{"formula": "α-cristobalite SiO2(101) slab with 4.9 single Si–OH groups per square nanometer of surface", "case": "reaction Y-O-H* + TiCl4 → Y-O-TiCl3* + HCl (next cycle's ligand exchange; following O-H* + YCp3 → O-Y(C5H5)2* + CpH and then O-Y(C5H5)2* + H2O → O-Y(C5H5)(OH)* + CpH and then O-Y(C5H5)(OH)* + H2O → O-Y(OH)2* + CpH; the grafted Y is bonded to three O and one OH of the surface), 1.63 nm² surface cell", "xc": "r²SCAN+rVV10", "remark": "a surface group had already gained or lost an atom, unlike in the equation; the starting fragment isn't quite the equation's; so low a frequency is only rough", "transition-state ν_imag (lower bound) [cm-1]": 116}
{"formula": "hexagonal La2O3", "sg": "P-3m1, trigonal", "case": "zinc substituting for lanthanum (Zn_La), charge -2, spin 1/2, about Cs symmetry, nucleus: O with 5 La at 2.38 to 2.90 Å, 3.13 Å from the atom with the most spin, mean of 3 alike", "xc": "r²SCAN on HSE06 geometries", "remark": "this charge is never the stable one", "e²qQ/h for ¹⁷O [MHz]": 1.29, "atomic spin population (Voronoi partitioning) [electrons]": 0.043}
{"formula": "amorphous Ga-Zn mixed oxide with a molar Ga-to-Zn ratio of 1:1", "case": "Zn atom (bonded to 3 O and 1 H; to 3 O without the defect; 1.69 Å from the defect) at an O vacancy holding two H (charge +2; as one H on metal and a hydroxyl; the missing O was bonded to 2 Ga and 1 Zn; nearest metals Zn at 1.7 Å, Ga at 1.8 Å, Ga at 3.0 Å, Ga at 3.1 Å and Ga at 3.6 Å)", "xc": "LAK on r²SCAN geometries", "remark": "such values missed their lab check; a learned potential made the glass; includes a lasting rearrangement of the glass", "⁶⁷Zn quadrupolar coupling constant C_Q [MHz]": -31.0}
{"formula": "ZrSiO4", "sg": "I4_1/amd, tetragonal", "case": "lanthanum-hydrogen pair (La_Zr–H_i), charge +2, spin 1, about C1 symmetry, nucleus: O with 1 Si at 1.64 Å and 1 Zr at 2.09 Å, 6.8 Å from the atom with the most spin", "xc": "DD-PBE0 on HSE06 geometries", "remark": "the defect's images may have set the spin's place", "isotropic hyperfine parameter a for ¹⁷O [MHz]": -33.0, "¹⁷O anisotropic HFCC A_aniso (A∥ = A_iso + 2A_aniso) [MHz]": -42.7, "e²qQ/h for ¹⁷O [MHz]": -8.45, "atomic spin population (Voronoi partitioning) [electrons]": 0.520}
{"formula": "anatase TiO2 with 4 Sb_Ti + 1 Ti vacancy per 16 f.u.", "case": "minimum-energy configuration among those examined, symmetry P1, at zero applied stress", "xc": "r²SCAN+rVV10", "remark": "not checked against measurements", "mean distance between titanium and its coordinating neighbours [angstrom]": 1.940, "effective CN of Ti atoms": 5.7, "mean distance between antimony and its coordinating neighbours [angstrom]": 1.971, "effective CN of Sb atoms": 5.9}
{"formula": "a-InGaZnO (In:Ga:Zn = 2:1:2)", "case": "O atom (bonded to 2 In and 1 Zn; 2.90 Å from the defect) at interstitial H (charge +1; as a hydroxyl; nearest metals Zn at 2.4 Å, In at 2.7 Å, In at 2.7 Å, In at 2.8 Å and Zn at 2.9 Å)", "xc": "HSE06 on r²SCAN geometries", "remark": "such values missed their lab check; a learned potential made the glass", "¹⁷O NMR quadrupolar coupling parameter C_Q [MHz]": 4.41}
{"formula": "amorphous Ga-Zn mixed oxide with a molar Ga-to-Zn ratio of 5:1", "case": "Zn atom (bonded to 5 O; to 4 O without the defect; 3.09 Å from the defect) at an O vacancy with one H 2.8 Å away (charge -1; as H on metal; the missing O was bonded to 3 Ga; the metals nearest to the vacant site are Ga at 1.5 Å, Ga at 1.6 Å, Ga at 2.3 Å, Ga at 2.9 Å and Ga at 3.1 Å)", "xc": "LAK on r²SCAN geometries", "remark": "such values missed their lab check; a learned potential made the glass; metals trap two of the electrons", "⁶⁷Zn quadrupolar coupling constant C_Q [MHz]": 12.8}
{"formula": "GaAs", "case": "selenium-vacancy pair (Se_As–V_Ga), charge 0, spin 1, about Cs symmetry, nucleus: Ga with 4 As at 2.44 to 2.47 Å, 2.44 Å from the atom with the most spin, mean of 2 alike", "xc": "PBEsol on HSE06 geometries", "remark": "the ground state is unsure; the isotropic part lacks core polarization", "Fermi contact term for ⁶⁹Ga [MHz]": -11.0, "Ga-69 dipolar hyperfine constant A_dip (A∥ = A_iso + 2A_dip) [MHz]": 1.85}